orthorhombic PtNiCo2W2Ti2 in Cmmm (-1% equibiaxial strain in (001)) was studied in DFT (r2SCAN), where its density of states within about 0.2 eV of the Fermi energy equals 0.893 states/eV per atom, its strain energy equals 2.387 meV/atom and its mean in-plane normal stress in the tension-positive convention equals -2.814 GPa.